Calculated properties

## sphalerite zinc selenide, Ge substitutional on Se (Ge_Se)
G₀W₀@r²SCAN + r²SCAN relaxation energies results
remark: a charge may not be stable; an unsure finite-size correction; may be too deep; the host's gap may be too narrow; not converged with the cell's size; not checked against measurements
(+4/+2) charge transition level above the VBM: 0.24 eV

## sapphire (alumina), Cl-N pair (Cl_O–N_O), in its lowest form at each charge
DD-r²SCAN results
remark: its two charges lie on unlike sites or axes; not checked against measurements
(+1/0) charge transition level above the VBM: 3.85 eV
pressure coefficient of ε(+1/0) − E_V: 1 meV/GPa
d[E_C − ε(+1/0)]/dP: 49 meV/GPa

## zinc-blende GaAs in F-43m, Be on Ga's site next to a vacancy of As, net spin 1 μB at charge +1 and 0 μB at charge 0, in a metastable form at charge +1 and 0
HSE06 results
remark: one charge is never the lowest (negative U)
(+1/0) charge transition level above the VBM: 0.08 eV
donor ionization energy (+1/0): 1.27 eV

## beta-gallium oxide, Mg-Si pair (Mg_Ga–Si_Ga), in its lowest form at each charge
HSE06 results
remark: not checked against measurements
(+1/0) charge transition level above the VBM: 0.49 eV
pressure coefficient of ε(+1/0) − E_V: -7 meV/GPa
d[E_C − ε(+1/0)]/dP: 54 meV/GPa